First-principles data

Crystal; Space group; Method; Phonon-limited resistivity at room temperature along the most conductive direction (r2SCAN, with any spin-orbit correction) [μΩ cm]
A15 Mo3Ge; -; DFT-r2SCAN; 15.32
LaZnC; No. 12; DFT-r2SCAN; 55.41